| compound | symmetry | system | theory | computed smallest direct gap [eV] |
|---|---|---|---|---|
| C3Mg2 | Pnnm | [001]–[010] shear strain: +2.25% | HISS | 3.878 |